CoPdGeSi in No. 6
functional: r2SCAN
remark: doubtful: it includes the strain energy of another functional's geometry
formation energy: -0.37 eV/atom

Al3Ga3In2N8 in No. 8, +1.5% uniaxial strain parallel to [001]
functional: PBE
strain-induced change in total energy: 2.045 meV atom⁻¹
uniaxial stress σ (positive in tension): 3.648 GPa

AlInSc2N4 in No. 166, R-3m configuration, 40% heteroatomic pairs
functional: PBEsol
calculated E_gap: 1.30 eV

PdNi3 in No. 225, pressurized to 5 GPa
functional: PBEsol
atomic volume: 11.4 A^3/atom